First-principles data

Task: estimate the r²SCAN result for Sn-doped InGaZnO₄ (R3m, 25% of In sites substituted, 3.1×10²¹ cm⁻³) (crystal with separate Ga and Zn layers, neutral dopants in a periodic supercell, undoped r2SCAN lattice parameters, without SOC) (remark: the same calculation in HSE06 missed its lab check).
Answer: m*_opt (electrons) 0.658 m_0 and unscreened plasma energy ħω_p 2.53 eV

Q: What does scalar-relativistic MP2 give for an isolated pair of neutral Al and Ta atoms (lowest electronic state found, relative to the separate atoms) (remark: not checked against measurements; lacks spin-orbit coupling, which matters here)?
A: The interaction energy at a separation of 1.5 Å is 13.40 eV, the interaction energy at a separation of 1.6 Å is 8.701 eV, the interaction energy at a separation of 1.8 Å is 3.232 eV, the interaction energy at a separation of 2.2 Å is -1.038 eV and the interaction energy at a separation of 2.4 Å is -1.520 eV.

Task: estimate the HSE06 on r2SCAN+rVV10 geometries result for wurtzite GaN doped with 33.3% Sc on the cation sites ((0001)-oriented film at -3% biaxial strain, single Ga₃₂Sc₁₆N₄₈ special quasirandom structure, lowest unconstrained polarization-switching path found for 48 formula units).
Answer: calculated band gap (at the transition state) 3.49 eV

Task: estimate the RPBE-D3//r2SCAN+rVV10 result for trimethyl(pyrrolidino)silane adsorbed on α-cristobalite SiO2(101) with 2.4 OSiMe3 and 2.4 OH per nm² (coverage 0.61 per nm², intact) (remark: not checked against measurements; distant slab atoms move, so it may depend on the cell's size; one of several forms of this termination).
Answer: binding energy to the surface (negative if bound) -0.65 eV